{"formula": "monoclinic SrCa4S5", "sg": "C2/m, No. 12", "case": "Vac_S⁰ center (next to 5 Ca and 1 Sr), 30-atom cell", "xc": "r2SCAN", "average outward breathing displacement of the defect's nearest neighbours [angstrom]": -0.005, "maximum host-atom displacement [angstrom]": 0.055}
{"formula": "trigonal Hf2Nb4CN5", "sg": "P3m1, No. 156", "case": "Vac_N⁰ center (site 4 of 5), 48-atom cell", "xc": "r2SCAN", "average outward breathing displacement of the defect's nearest neighbours [angstrom]": -0.005, "maximum host-atom displacement [angstrom]": 0.071}
{"formula": "tetragonal Fe2CoSnN", "sg": "P4/mmm, No. 123", "case": "Vac_Fe⁰ center, 30-atom cell", "xc": "PBEsol", "average outward breathing displacement of the defect's nearest neighbours [angstrom]": 0.025, "maximum host-atom displacement [angstrom]": 0.122}
{"formula": "trigonal Ga8TeSe5S2", "sg": "P3m1, No. 156", "case": "Vac_Se⁰ center (site 5 of 5), 48-atom cell", "xc": "r2SCAN+D3(BJ)", "average outward breathing displacement of the defect's nearest neighbours [angstrom]": -0.302, "maximum host-atom displacement [angstrom]": 0.305}
{"formula": "CaGa2Al", "sg": "Pnma", "case": "neutral Ca-on-Ga antisite (4-fold site), 32-atom cell", "xc": "r2SCAN", "average outward breathing displacement of the defect's nearest neighbours [angstrom]": 0.024, "maximum host-atom displacement [angstrom]": 0.600}
{"formula": "orthorhombic ZrTiTa2Si8", "sg": "Amm2, No. 38", "case": "Vac_Ta⁰ center, 36-atom cell", "xc": "r2SCAN", "average outward breathing displacement of the defect's nearest neighbours [angstrom]": -0.116, "maximum host-atom displacement [angstrom]": 0.210}
{"formula": "CdHgZn2Te4", "sg": "Pmm2", "case": "neutral Zn vacancy, 32-atom cell", "xc": "r2SCAN", "average outward breathing displacement of the defect's nearest neighbours [angstrom]": -0.137, "maximum host-atom displacement [angstrom]": 0.166}
{"formula": "monoclinic HfTi2SnS8", "sg": "P2/m, No. 10", "case": "Vac_S⁰ center (next to 2 Sn and 1 Ti), 24-atom cell", "xc": "r2SCAN+D3(BJ)", "average outward breathing displacement of the defect's nearest neighbours [angstrom]": 0.031, "maximum host-atom displacement [angstrom]": 0.335}
{"formula": "Ta5W2", "sg": "R-3m", "case": "neutral Ta-on-W antisite, 28-atom cell", "xc": "r2SCAN", "average outward breathing displacement of the defect's nearest neighbours [angstrom]": 0.035, "maximum host-atom displacement [angstrom]": 0.059}
{"formula": "tetragonal Pt9AuCu2", "sg": "P4/mmm, No. 123", "case": "Vac_Pt⁰ center (site 2 of 4), 48-atom cell", "xc": "r2SCAN", "average outward breathing displacement of the defect's nearest neighbours [angstrom]": -0.049, "maximum host-atom displacement [angstrom]": 0.072}
{"formula": "cubic MgIn2Se4", "sg": "Fd-3m, No. 227", "case": "Vac_Se⁰ center, 28-atom cell", "xc": "r2SCAN", "average outward breathing displacement of the defect's nearest neighbours [angstrom]": -0.058, "maximum host-atom displacement [angstrom]": 1.365}
{"formula": "orthorhombic TiSi", "sg": "Cmmm, No. 65", "case": "Vac_Si⁰ center, 32-atom cell", "xc": "r2SCAN", "average outward breathing displacement of the defect's nearest neighbours [angstrom]": -0.013, "maximum host-atom displacement [angstrom]": 0.058}
{"formula": "tetragonal VPd14Ga", "sg": "P4/mmm, No. 123", "case": "neutral vanadium on the Pd site (site 5 of 5), 32-atom cell", "xc": "r2SCAN", "average outward breathing displacement of the defect's nearest neighbours [angstrom]": -0.058, "maximum host-atom displacement [angstrom]": 0.344}
{"formula": "monoclinic Ba2CaIn2Sb4", "sg": "C2/m, No. 12", "case": "Vac_Ba⁰ center, 36-atom cell", "xc": "r2SCAN", "remark": "doubtful: a label or description may not fit the structure that was computed", "average outward breathing displacement of the defect's nearest neighbours [angstrom]": -0.036}
{"formula": "Fe2Pt2PdNi3", "sg": "P4mm", "case": "neutral Ni-on-Pt antisite, 32-atom cell", "xc": "r2SCAN", "average outward breathing displacement of the defect's nearest neighbours [angstrom]": -0.042, "maximum host-atom displacement [angstrom]": 0.061}
{"formula": "orthorhombic Sc4AuGa3", "sg": "Pmm2, No. 25", "case": "Ga_Sc⁰ center (next to 2 Au and 5 Ga), 32-atom cell", "xc": "r2SCAN", "average outward breathing displacement of the defect's nearest neighbours [angstrom]": -0.025, "maximum host-atom displacement [angstrom]": 0.120}